First-principles data

Fe₂Pr₂O₃Se₂ (I4/mmm)
functional: DFT-PBEsol
spin polarization near EF: 69.38 %
largest local magnetic moment (spin contribution): 2.804 Bohr magnetons

Co₂BiF₉ (P321)
functional: DFT-r2SCAN
spin polarization near EF: -96.50 %
largest local magnetic moment (spin contribution): 3.222 Bohr magnetons

In₅Rh₄Fe (P4/mmm), lattice fixed to that of FeCo₄In₅
functional: DFT-r2SCAN
remark: doubtful
spin polarization near EF: -12.43 %

Pb3Ni2O5 (Cmmm)
functional: BEEF-vdW
remark: doubtful
spin polarization near EF: -27.69 %